Calculated properties

Q: What does r2SCAN give for SrIr2Zn3 in Cmcm, no. 63?
A: The Bader partial charge averaged over Sr sites is 1.41 e, the Bader partial charge averaged over Ir sites is -1.06 e and the Bader partial charge averaged over Zn sites is 0.24 e.

Q: What does r2SCAN+U give for CaTiF5 in C2/c, no. 15?
A: The Bader partial charge averaged over Ca sites is 1.72 e, the Bader partial charge averaged over Ti sites is 2.22 e and the Bader partial charge averaged over F sites is -0.79 e.

Task: estimate the r2SCAN result for Y4SiS3 in Pm-3m, no. 221.
Answer: Bader partial charge averaged over Y sites 1.75 e, Bader partial charge averaged over Si sites -2.09 e and Bader partial charge averaged over S sites -1.64 e

Q: What does r2SCAN give for Cu12Zn3Ga in P4/mmm, no. 123?
A: The Bader partial charge averaged over Cu sites is -0.08 e, the Bader partial charge averaged over Zn sites is 0.23 e and the Bader partial charge averaged over Ga sites is 0.25 e.

Q: What does r2SCAN give for Ba8Ag2In in C2/m, no. 12?
A: The Bader partial charge averaged over Ba sites is 0.75 e, the Bader partial charge averaged over Ag sites is -1.88 e and the Bader partial charge averaged over In sites is -2.23 e.

Task: estimate the r2SCAN result for Pt3TeO8 in P6_3mc, no. 186.
Answer: Bader partial charge averaged over Pt sites 1.59 e, Bader partial charge averaged over Te sites 2.38 e and Bader partial charge averaged over O sites -0.89 e

Q: What does r2SCAN+rVV10 give for C24H24N2O12 in P-1, no. 2?
A: The Bader partial charge averaged over C sites is 0.37 e, the Bader partial charge averaged over H sites is 0.37 e, the Bader partial charge averaged over O sites is -1.25 e and the Bader partial charge averaged over N sites is -1.38 e.

Task: estimate the r2SCAN result for YAg2InO4 in P-3m1, no. 164.
Answer: Bader partial charge averaged over Ag sites 0.50 e, Bader partial charge averaged over Y sites 2.20 e, Bader partial charge averaged over In sites 1.95 e and Bader partial charge averaged over O sites -1.29 e

Task: estimate the r2SCAN result for Y2Pd3Au4 in C2/m, no. 12.
Answer: Bader partial charge averaged over Y sites 1.80 e, Bader partial charge averaged over Pd sites -0.41 e and Bader partial charge averaged over Au sites -0.59 e

Task: estimate the r2SCAN result for MnFe4SiB2 in I4/mcm, no. 140.
Answer: Bader partial charge averaged over Mn sites 0.56 e, Bader partial charge averaged over Fe sites 0.30 e, Bader partial charge averaged over Si sites -0.36 e and Bader partial charge averaged over B sites -0.70 e

Q: What does r2SCAN+rVV10 give for Rb2Li2NpTe4 in C2/m, no. 12?
A: The Bader partial charge averaged over Rb sites is 0.79 e, the Bader partial charge averaged over Li sites is 0.87 e, the Bader partial charge averaged over Np sites is 1.73 e and the Bader partial charge averaged over Te sites is -1.26 e.

Task: estimate the r2SCAN result for MnNi2AuN in P4/mmm.
Answer: Bader partial charge averaged over Mn sites 1.18 e, Bader partial charge averaged over Ni sites 0.48 e, Bader partial charge averaged over Au sites -0.78 e and Bader partial charge averaged over N sites -1.37 e

Q: What does r2SCAN give for AgIn2Sn in P4/mmm, no. 123?
A: The Bader partial charge averaged over Ag sites is -0.27 e, the Bader partial charge averaged over In sites is 0.16 e and the Bader partial charge averaged over Sn sites is -0.04 e.

Task: estimate the r2SCAN+rVV10 result for K3Al2Bi3 in Cmcm, no. 63.
Answer: Bader partial charge averaged over K sites 0.76 e, Bader partial charge averaged over Al sites 1.30 e and Bader partial charge averaged over Bi sites -1.63 e

Q: What does r2SCAN give for TlH2F3 in C2/c, no. 15?
A: The Bader partial charge averaged over Tl sites is 0.91 e, the Bader partial charge averaged over H sites is 0.74 e and the Bader partial charge averaged over F sites is -0.80 e.

Q: What does r2SCAN give for La11Mg9Ni4 in Cmmm?
A: The Bader partial charge averaged over La sites is 0.82 e, the Bader partial charge averaged over Mg sites is -0.14 e and the Bader partial charge averaged over Ni sites is -1.93 e.